HCl-dosed hydroxylated m-ZrO₂(1̄11), 4.5 bridging OH/nm² before dosing and 1.5 HCl/nm² adsorbed, removal of one surface atom as H2O(g), cell area 1.33 nm² | HSE06//r2SCAN+rVV10 (remark: not checked against measurements; a rebuilt layer, which a real surface needn't reach; an upper bound) | lowest removal energy found among the sites, with any ligands supplied by the surface: 1.03 eV
Ru(0001) (clean surface), reaction Hf(NMe2)4 → C8H23HfN4* + H* (by C-H scission; Hf(NMe2)4 = tetrakis(dimethylamido)hafnium) at a full inhibitor layer of benzenethiol (bound by PhSH → C6H5* + S* + ½ H2; 1.9 per nm²), at a gas pressure of 10 Pa, in a 1.57 nm² simulation cell | transition-state theory on optB88-vdW//r2SCAN+rVV10 (remark: not checked against measurements; the inhibitors move aside, over an unknown barrier; with estimated vibrations) | Arrhenius E_a of the reaction from the adsorbed state at 250 °C: 0.78 eV | base-10 logarithm of the unimolecular rate constant from the adsorbed state in s⁻¹ at 250 °C: 1.1 | log10 of the rate constant of the reverse reaction in s⁻¹ at 250 °C: 6.9 | log10 of the reaction probability per impingement at T = 250 °C: -9.3
ZrN in Fm-3m, randomly placed Al atoms on Zr sites, 12.0 per 100 lattice sites, or 24% of the Zr sites, atoms at rest, averaged over directions | LDA + Kubo-Greenwood on PBEsol geometries (remark: not checked against measurements) | ρ_0: 72.5 uOhm cm | ratio of residual resistivity ρ_0 to defect content: 6.0 μΩ cm per % of sites
amorphous In-Ga-O with In:Ga = 3:1, O atom (bonded to 2 In and 1 Ga; 2.70 Å from the defect) at an O vacancy (charge 0; the missing O was bonded to 2 In and 2 Ga; nearest metals Ga at 1.8 Å, In at 1.9 Å, Ga at 2.2 Å, In at 2.7 Å and Ga at 3.3 Å) | HSE06 on r2SCAN geometries (remark: such values missed their lab check; a learned potential made the glass; it may ionize in a larger cell) | nuclear quadrupole coupling constant C_Q of ¹⁷O: 4.34 MHz
gas-phase reaction SeCl(NH2) → SeCl + NH2 | a collision-limit estimate on ωB97M(2)//PBE0-D3(BJ) (remark: not checked against measurements) | upper bound on log10(k∞/s⁻¹) at 200 °C: -11.6 | upper bound on log10(k∞/s⁻¹) at 300 °C: -6.6 | upper bound on log10(k∞/s⁻¹) at 400 °C: -3.0
a-In–Ga–Zn–O with cation ratio In:Ga:Zn = 1:3:6, O atom (neighbours Zn at 1.92 Å (which has 4 O), Zn at 1.98 Å (4 O), In at 2.03 Å (5 O)), 1 eV broadening applied, energies calibrated with the experimental ZnO peak, for defect-free quenched realization 4 after reorganising to a lower-energy structure | r2SCAN with half a core hole (remark: such values missed their lab check; a learned potential made the glass) | oxygen K-edge absorption peak energy (5th of 5 peaks): 545.5 eV
Os in P6₃/mmc, substrate-free layer, 1.08 nm thick, parallel to the (0001) plane, 5-atomic-layer film with current flowing along [11̄00] at 300 K | PBEsol on rescaled r2SCAN geometries (remark: not checked against measurements) | ballistic electrical conductance per unit width with a rigid -0.2 eV shift of the Fermi level: 19.7 G₀/nm | ballistic electrical conductance per unit width with a rigid -0.1 eV shift of the Fermi level: 20.5 G₀/nm | ballistic electrical conductance per unit width with a rigid +0.1 eV shift of the Fermi level: 22.2 G₀/nm | ballistic electrical conductance per unit width with a rigid +0.2 eV shift of the Fermi level: 22.1 G₀/nm
underdense amorphous InGaZnO₄ of density 4.75 g/cm³, In atom (bonded to 5 O; 3.74 Å from the defect) at interstitial H (charge -1; as H on metal; nearest metals Ga at 1.6 Å, Zn at 2.1 Å, Ga at 3.2 Å, Zn at 3.4 Å and In at 3.7 Å) | LAK on r2SCAN geometries (remark: such values missed their lab check, which had only other elements; a learned potential made the glass; usually not the lowest form at this charge; the sign means little, as η is near 1) | ¹¹⁵In quadrupolar coupling constant C_Q: 316 MHz
reactant complex of the gas-phase ligand exchange MoH2Cp2 + AlH3 → MoH3Cp + AlH2Cp, spin singlet | ωB97X-D3(BJ) | molybdenum–carbon distance for the bond that the reaction cleaves: 2.24 Å | MBO of the Mo–C bond that breaks in the reaction: 2.52 | aluminum–hydrogen distance for the bond that the reaction cleaves: 1.61 Å | MBO of the Al–H bond that breaks in the reaction: 0.93 | separation of the molybdenum and hydrogen atoms between which the reaction forms a bond: 3.60 Å | Mo-H MBO (bond formed on reaction): 0.00
otherwise H-covered Si/Ge(001)-(2×1) with 1 ML Si, reaction Cl* + H* → HCl(g) (recombinative desorption) at neighbouring atoms of two dimers in one row (Si-Cl and Si-H), surface supercell of 2.56 nm² | r2SCAN+rVV10 (remark: the saddle may be that of another motion) | d(Cl–H) at the TS (bond formed): 1.37 Å | transition-state interatomic distance of the Si–H bond broken in the reaction: 2.16 Å | transition-state interatomic distance of the Si–Cl bond broken in the reaction: 3.70 Å | lower bound on the imaginary frequency of the transition state: 25 cm^-1
the reaction NH3* → NH2* + H* on Mo(110) precovered with 1.7 (CH3)3CN per nm², 1.75 nm² cell | r2SCAN+rVV10//rev-vdW-DF2 (remark: not checked against measurements) | reaction energy for separately adsorbed reactants and products: -1.09 eV
otherwise H-covered Si(001)-(2×1) with SB steps (rebonded), reaction Ga(C2H5)3(g) → Ga(C2H5)2* + C2H5* (dissociative adsorption) at two neighbouring rebonded atoms at a step's foot (bare Si and bare Si), surface supercell of 4.73 nm² | rev-vdW-DF2//r2SCAN+rVV10 (remark: not checked against measurements) | adsorption energy before reaction, E(adsorbed) − E(separated): -1.20 eV | reaction energy ΔE, separated reactants → product: -3.28 eV